With r²SCAN+rVV10, we obtain for C14H12CuN8S2 (C2/c) a mean Bader charge (Cu) of 1.20 e, a mean Bader charge (C) of 0.42 e, a mean Bader charge (N) of -1.08 e, a mean Bader charge (H) of 0.10 e and a mean Bader charge (S) of 0.20 e.
Calculations on delafossite CuCrO2 with r²SCAN+U yield a mean Bader charge (Cu) of 0.60 e, a mean Bader charge (Cr) of 1.85 e and a mean Bader charge (O) of -1.22 e.
Calculations on Fe2Pd5Au2 (C2/m, No. 12) with DFT (r2SCAN) yield a mean Bader charge (Fe) of 0.86 e, a mean Bader charge (Pd) of -0.18 e and a mean Bader charge (Au) of -0.42 e.
Calculations on Y5SnS5 (C2/m, No. 12) with r²SCAN+rVV10 yield a mean Bader charge (Y) of 1.85 e, a mean Bader charge (Sn) of -1.93 e and a mean Bader charge (S) of -1.46 e.
Calculations on ZrTiMoRh (P4mm, No. 99) with DFT (r2SCAN) yield a mean Bader charge (Zr) of 1.31 e, a mean Bader charge (Ti) of 1.25 e, a mean Bader charge (Mo) of -1.09 e and a mean Bader charge (Rh) of -1.48 e.
Calculations on SrY2PdO5 (P4/mbm, No. 127) with DFT (r2SCAN) yield a mean Bader charge (Sr) of 1.62 e, a mean Bader charge (Y) of 2.19 e, a mean Bader charge (Pd) of 0.73 e and a mean Bader charge (O) of -1.34 e.
With r²SCAN+rVV10, we obtain for Hg2TeO3 (Pma2, No. 28) a mean Bader charge (Hg) of 0.60 e, a mean Bader charge (Te) of 2.31 e and a mean Bader charge (O) of -1.17 e.
With r²SCAN+rVV10, we obtain for Y4Sb2AsS (P2/m, No. 10) a mean Bader charge (Y) of 1.76 e, a mean Bader charge (Sb) of -1.76 e, a mean Bader charge (As) of -1.92 e and a mean Bader charge (S) of -1.59 e.
Calculations on La3Pt8Sn (R3m, No. 160) with DFT (r2SCAN) yield a mean Bader charge (La) of 1.60 e, a mean Bader charge (Pt) of -0.65 e and a mean Bader charge (Sn) of 0.43 e.
With DFT (r2SCAN), we obtain for Ca7Ge6 (Pnma) a mean Bader charge (Ca) of 1.35 e and a mean Bader charge (Ge) of -1.58 e.
With DFT (r2SCAN), we obtain for Y3Zn3Ga2 (Cmcm, No. 63) a mean Bader charge (Y) of 1.58 e, a mean Bader charge (Zn) of -0.87 e and a mean Bader charge (Ga) of -1.06 e.
With r²SCAN+rVV10, we obtain for ScSAt (Pmmn, No. 59) a mean Bader charge (Sc) of 1.83 e, a mean Bader charge (S) of -1.28 e and a mean Bader charge (At) of -0.55 e.
Calculations on filled skutterudite CeRu4P12 with DFT (r2SCAN) yield a mean Bader charge (Ce) of 1.70 e, a mean Bader charge (Ru) of 0.06 e and a mean Bader charge (P) of -0.16 e.
Calculations on Cs2Ru2OF10 (P2/c, No. 13) with DFT (r2SCAN) yield a mean Bader charge (Cs) of 0.96 e, a mean Bader charge (Ru) of 2.46 e, a mean Bader charge (O) of -0.81 e and a mean Bader charge (F) of -0.60 e.
Calculations on Ta2WRh (P4/mmm, No. 123) with DFT (r2SCAN) yield a mean Bader charge (Ta) of 1.01 e, a mean Bader charge (W) of -0.70 e and a mean Bader charge (Rh) of -1.33 e.
Calculations on Ta2CuZn (P4mm) with DFT (r2SCAN) yield a mean Bader charge (Ta) of 0.34 e, a mean Bader charge (Cu) of -0.48 e and a mean Bader charge (Zn) of -0.21 e.
With r²SCAN+U, we obtain for CoNb2O6 (C2/m, No. 12) a mean Bader charge (Co) of 1.48 e, a mean Bader charge (Nb) of 2.82 e and a mean Bader charge (O) of -1.19 e.
Calculations on C8H12N2S2Zn2 (Cmc21, No. 36) with r²SCAN+rVV10 yield a mean Bader charge (N) of -1.16 e, a mean Bader charge (H) of 0.17 e, a mean Bader charge (Zn) of 0.99 e, a mean Bader charge (C) of 0.05 e and a mean Bader charge (S) of -1.04 e.
With DFT (r2SCAN), we obtain for Ca2Pd12P7 (P-3, No. 147) a mean Bader charge (Ca) of 1.43 e, a mean Bader charge (Pd) of -0.09 e and a mean Bader charge (P) of -0.25 e.
With DFT (r2SCAN), we obtain for YZrIrO6 (P-31c) a mean Bader charge (Y) of 2.33 e, a mean Bader charge (Zr) of 2.66 e, a mean Bader charge (Ir) of 2.04 e and a mean Bader charge (O) of -1.17 e.
With DFT (r2SCAN), we obtain for Ti2CrNi (Fm-3m) a mean Bader charge (Ti) of 1.15 e, a mean Bader charge (Cr) of -0.76 e and a mean Bader charge (Ni) of -1.55 e.
With DFT (r2SCAN), we obtain for TiPdB (Cmcm, No. 63) a mean Bader charge (Ti) of 1.56 e, a mean Bader charge (Pd) of -0.62 e and a mean Bader charge (B) of -0.93 e.
With DFT (r2SCAN), we obtain for Hf3NiIr2Al3 (P-62m, No. 189) a mean Bader charge (Hf) of 1.66 e, a mean Bader charge (Ni) of -3.01 e, a mean Bader charge (Ir) of -3.01 e and a mean Bader charge (Al) of 1.35 e.
Calculations on Mn3Sb4(N2H4)2(OH)2S8 (P-1, No. 2) with r²SCAN+rVV10 yield a mean Bader charge (Mn) of 1.43 e, a mean Bader charge (Sb) of 1.22 e, a mean Bader charge (O) of -1.34 e, a mean Bader charge (N) of -0.81 e, a mean Bader charge (H) of 0.44 e and a mean Bader charge (S) of -0.96 e.